Computed values

LaYAuGe (Amm2, #38)
functional: hybrid DFT (HSE06)
remark: without LO-TO splitting
top zone-centre optical mode: 166 cm^-1

HgInPTe (R3m, #160), +3% biaxial strain in the (10-10) plane, other dimensions held
functional: DFT (r2SCAN)
remark: without LO-TO splitting
top zone-centre optical mode: 271 cm^-1

HfNbSi2C4 (P3m1), -0.75% biaxial strain in the (0001) plane
functional: DFT (PBEsol)
remark: without LO-TO splitting
top zone-centre optical mode: 807 cm^-1

PdSnS4 (C2/m, #12)
functional: r2SCAN+D3(BJ)
remark: without LO-TO splitting
top zone-centre optical mode: 342 cm^-1

Au4Al3 (I4/mmm), +5.4% shear strain between [110] and [001]
functional: SevenNet-0 (machine-learned potential)
remark: without LO-TO splitting
top zone-centre optical mode: 310 cm^-1

orthorhombic LaScO3 (Pnma, #62), -1.2% uniaxial strain along [010]
functional: r2SCAN+D3(BJ)-ATM
remark: without LO-TO splitting
top zone-centre optical mode: 682 cm^-1

Cs2Na2TiTe4 (C222, #21)
functional: DFT (r2SCAN)
remark: without LO-TO splitting
top zone-centre optical mode: 287 cm^-1

Ba3SrNb2O9 (P-3m1, #164), -4.5% biaxial strain in the (10-10) plane, other dimensions held
functional: hybrid DFT (HSE06)
remark: without LO-TO splitting
top zone-centre optical mode: 915 cm^-1